Computed values

orthorhombic LaTiO3 (Pnma), Sr substituting for La, 1 in 8 by OFR2 (remark: doubtful: it includes the strain energy of another functional's geometry) -> substitution energy -0.15 eV
SbS2, Se substituting for S (next to 1 Sb) in a sheet, 1 in 20 by GGA-PBEsol -> valence band maximum below the vacuum level 4.75 eV